Simulation summary

ωB97M-V//ωB97X-D3(BJ) predicts that gaseous NbO(OH)(OiPr)2 (name: hydroxodiisopropoxooxoniobium) has a Nb 4d character of the excess-electron orbital in the relaxed anion of 62 %, an O 2p character of the excess-electron orbital in the relaxed anion of 18 %, a Nb 5s character of the excess-electron orbital in the relaxed anion of 13 %, an excess-electron orbital weight outside the occupied free-atom shells (relaxed anion) of 4 % and an RMS radius of the excess-electron orbital in the relaxed anion of 1.7 Å.